Computed values

amorphous InGaZnO_x (In/Ga/Zn molar ratio 2/1/3), Zn atom (bonded to 4 O; to 5 O without the defect; 2.45 Å from the defect) at an O vacancy holding one H (charge +1; as H on metal; the missing O was bonded to 3 In and 1 Zn; nearest metals In at 2.0 Å, In at 2.1 Å, Zn at 2.5 Å, In at 2.6 Å and Zn at 3.2 Å) | DFT (r2SCAN) (remark: such values missed their lab check; a learned potential made the glass) | ⁶⁷Zn NQCC (C_Q) 18.2 MHz | EFG asymmetry parameter η 0.37
amorphous ternary oxide containing gallium and zinc in a mole ratio of 1 to 2, Zn atom (bonded to 3 O; to 4 O without the defect; 1.71 Å from the defect) at an O vacancy (charge 0; the missing O was bonded to 1 Ga and 3 Zn; nearest metals Zn at 1.6 Å, Zn at 1.7 Å, Ga at 1.8 Å, Zn at 2.3 Å and Zn at 3.5 Å) | DFT (r2SCAN) (remark: such values missed their lab check; a learned potential made the glass) | ⁶⁷Zn NQCC (C_Q) -19.2 MHz | EFG asymmetry parameter η 0.77
amorphous In-Ga-Zn oxide (In:Ga:Zn = 5:1:3), Zn atom (bonded to 4 O at 1.95 to 2.10 Å), defect-free, quenched sample 6 | r²SCAN with semicore states (remark: such values missed their lab check; a learned potential made the glass) | ⁶⁷Zn NQCC (C_Q) 19.3 MHz
amorphous InGaZnO_x (In/Ga/Zn molar ratio 1/3/6), Zn atom (with a share of the trapped electrons; neighbours O at 1.99, 2.05 and 2.05 Å; nearest metal Zn at 2.51 Å; 4.37 Å from the defect) at interstitial H (charge -1; as a hydroxyl; nearest metals Zn at 2.5 Å, Ga at 2.5 Å, Zn at 2.5 Å, Ga at 2.7 Å and Zn at 3.0 Å) | HSE06 on r²SCAN geometries (remark: such values missed their lab check; a learned potential made the glass; metals trap two of the electrons, and in HSE06 such forms are almost never as stable as charge +1; includes a lasting rearrangement of the glass) | ⁶⁷Zn NQCC (C_Q) 7.4 MHz | EFG asymmetry parameter η 0.61
amorphous ternary oxide containing indium and zinc in a mole ratio of 1 to 5, Zn atom (bonded to 4 O; 3.32 Å from the defect) at interstitial H (charge -1; as H on metal; nearest metals Zn at 1.6 Å, Zn at 1.7 Å, Zn at 2.4 Å, Zn at 2.5 Å and In at 3.1 Å) | DFT (r2SCAN) (remark: such values missed their lab check; a learned potential made the glass; usually not the lowest form at this charge; the sign means little, as η is near 1) | ⁶⁷Zn NQCC (C_Q) 25.4 MHz | EFG asymmetry parameter η 0.91
amorphous Ga-Zn oxide (Ga:Zn = 1:5), Zn atom (bonded to 5 O at 1.99 to 2.23 Å), defect-free, quenched sample 6 | LAK on r²SCAN geometries (remark: such values missed their lab check; a learned potential made the glass) | ⁶⁷Zn NQCC (C_Q) -11.9 MHz
amorphous InGaZnO_x (In/Ga/Zn molar ratio 2/1/2), Zn atom (bonded to 4 O; 2.88 Å from the defect) at an O vacancy (charge 0; the missing O was bonded to 2 In and 2 Ga; nearest metals In at 1.9 Å, Ga at 2.1 Å, Ga at 2.2 Å, In at 2.4 Å and Zn at 2.9 Å) | HSE06 on r²SCAN geometries (remark: such values missed their lab check; a learned potential made the glass; it may ionize in a larger cell) | ⁶⁷Zn NQCC (C_Q) 29.3 MHz
amorphous In-Zn oxide (In:Zn = 2:1), Zn atom (bonded to 5 O; 3.43 Å from the defect) at an O vacancy (charge +2; the missing O was bonded to 3 In; nearest metals In at 1.9 Å, In at 2.2 Å, In at 2.5 Å, In at 3.0 Å and In at 3.2 Å) | LAK on r²SCAN geometries (remark: such values missed their lab check; a learned potential made the glass) | ⁶⁷Zn NQCC (C_Q) 27.0 MHz
amorphous In-Ga-Zn oxide (In:Ga:Zn = 1:1:4), Zn atom (bonded to 4 O; 3.32 Å from the defect) at an O vacancy holding one H (charge -1; as H on metal; the missing O was bonded to 1 In and 2 Zn; nearest metals Zn at 1.6 Å, Zn at 1.8 Å, In at 1.8 Å, Zn at 2.8 Å and In at 2.9 Å) | HSE06 on r²SCAN geometries (remark: such values missed their lab check; a learned potential made the glass; metals trap two of the electrons, and in HSE06 such forms are almost never as stable as charge +1) | ⁶⁷Zn NQCC (C_Q) 15.3 MHz
amorphous InGaZnO_x (In/Ga/Zn molar ratio 3/1/1), Zn atom (bonded to 3 O; to 4 O without the defect; 3.52 Å from the defect) at an O vacancy (charge +2; the missing O was bonded to 2 In and 1 Ga; nearest metals Ga at 1.8 Å, In at 2.0 Å, In at 2.5 Å, In at 3.4 Å and Zn at 3.5 Å) | DFT (r2SCAN) (remark: such values missed their lab check; a learned potential made the glass; includes a lasting rearrangement of the glass) | ⁶⁷Zn NQCC (C_Q) 47.1 MHz | EFG asymmetry parameter η 0.27
amorphous ternary oxide containing gallium and zinc in a mole ratio of 1 to 1, Zn atom (bonded to 4 O; 3.06 Å from the defect) at interstitial H (charge +1; as a hydroxyl; nearest metals Ga at 2.4 Å, Zn at 2.5 Å, Ga at 2.6 Å, Zn at 3.1 Å and Zn at 3.1 Å) | LAK on r²SCAN geometries (remark: such values missed their lab check; a learned potential made the glass; includes a lasting rearrangement of the glass; the sign means little, as η is near 1) | ⁶⁷Zn NQCC (C_Q) -23.7 MHz
amorphous ternary oxide containing indium and zinc in a mole ratio of 1 to 3, Zn atom (bonded to 4 O; 3.42 Å from the defect) at an O vacancy with one H 2.4 Å away (charge -1; as H on metal; the missing O was bonded to 1 In and 3 Zn; the metals nearest to the vacant site are In at 1.7 Å, Zn at 1.8 Å, Zn at 2.0 Å, Zn at 2.3 Å and In at 3.3 Å) | LAK on r²SCAN geometries (remark: such values missed their lab check; a learned potential made the glass; it may ionize in a larger cell; metals trap two of the electrons, and in HSE06 such forms are almost never as stable as charge +1; the sign means little, as η is near 1) | ⁶⁷Zn NQCC (C_Q) -10.1 MHz